Simulation summary

GGA-PBEsol run on CaMgAgGa [F-43m], Au substituting for Ag, 1 in 8 finished: density of states N(E) averaged over approximately EF ± 0.4 eV = 0.436 states/eV per atom
HSE06 run on YRuIn3 [Pm-3m], neutral Ru-on-In antisite defect (14-fold site), 30-atom cell finished: density of states N(E) averaged over approximately EF ± 0.4 eV = 0.470 states/eV per atom
PET-OMat-S (machine-learned potential) run on ilmenite-type zinc metastannate [R-3], Se at the Sn position, 1 in 8 (remark: doubtful: this method may have relaxed the cell to another structure than the given one) finished: energy of substitution = 3.8 eV
r²SCAN run on TiNi3Zn2(110) surface [P4/mmm], 3.8 Å film finished: electron work function = 4.2 eV
r²SCAN run on Hf8Sn(100) surface [I4/mmm], 4.7 Å film (remark: doubtful: it includes the strain energy of another functional's geometry) finished: E_surf = 2.1 J m-2
GGA-PBEsol run on LaAg2O4 [I4_1/a], neutral He in an interstitial position, 28-atom cell finished: density of states N(E) averaged over approximately EF ± 0.4 eV = 0.464 states/eV per atom
r²SCAN run on Sr3Ca4Zn [P4/mmm], (110) surface, 13.7 Å film finished: electron work function = 2.7 eV
GGA-PBEsol run on Rh2AgZn3 [P4/mmm] finished: lowest zone-center optical phonon frequency (negative if imaginary) = 96.92 cm⁻¹
r2SCAN+rVV10 run on NbNiSi [Imma] finished: density of states N(E) averaged over approximately EF ± 0.4 eV = 0.610 states/eV per atom
GGA-PBEsol run on Mg4CuIn [C2/c], Li substituting for Mg (13-fold site), 1 in 16 finished: energy of substitution = -0.1 eV
rVV10 run on IrPS3Se [C2/m] finished: average volume per atom = 21 Å^3/atom
r²SCAN run on Ca2Pt3PdSi4 [C222], Ge at the Si position (site 2 of 3), 1 in 12 finished: energy of substitution = 0.5 eV
vdW-DF-cx+SOC run on CsCeS2 [R-3m] finished: largest single-site spin moment (m_max) = 0.870 Bohr magnetons, maximum on-site orbital magnetic moment (absolute value) = 0.770 Bohr magnetons
GGA-PBEsol run on Na2CdSTe [P3m1], (11-20) surface, 4.6 Å film finished: calculated energy gap = 2.0 eV
r²SCAN run on Ra2SrPtO6 [Fm-3m], Y substituting for Ra, 1 in 8 finished: density of states N(E) averaged over approximately EF ± 0.4 eV = 0.632 states/eV per atom
r2SCAN-L run on D019 WIr3 (remark: doubtful) finished: density of states N(E) averaged over approximately EF ± 0.2 eV = 0.541 states/eV per atom
HSE12s run on SrNiCuGa [R3m] finished: density of states N(E) averaged over approximately EF ± 0.4 eV = 0.461 states/eV per atom
LDA run on indium bismuthide (InBi) [P4/nmm], P at the Bi position, 6.25% P finished: density of states N(E) averaged over approximately EF ± 0.4 eV = 0.316 states/eV per atom
PBEsol+DMFT run on PdAsS(001) surface [P2_13], 5.9 Å film finished: calculated energy gap = 0.0 eV
rMS-RPBEl run on Pd6Ge2As(10-10) surface [P-62m], 5.9 Å film (remark: doubtful: it includes the strain energy of another functional's geometry) finished: E_surf = 1.4 J m-2
SCAN run on tantalum tetratelluride (TaTe4) [P4/mcc] finished: formation energy = -0.2 eV/atom
LDA run on CoIrSb2P2 [Pc] (remark: doubtful: it includes the strain energy of another functional's geometry) finished: ΔH_mix relative to IrSbP (P21/c) and CoSbP (P21/c) = 21.94 meV atom⁻¹
GGA-PBEsol run on MgPb2HgSe4 [I-42m] (remark: doubtful: the cell is unstable against strain in DFT) finished: elastic stiffness coefficient c11 = 42.58 GPa, elastic stiffness coefficient c12 = 36.61 GPa, elastic stiffness coefficient c13 = 38.57 GPa, elastic stiffness coefficient c33 = 52.37 GPa, elastic stiffness coefficient c44 = -19.93 GPa
GGA-PBEsol run on Sc4InBiN2 [Amm2] finished: density of states N(E) averaged over approximately EF ± 0.4 eV = 0.478 states/eV per atom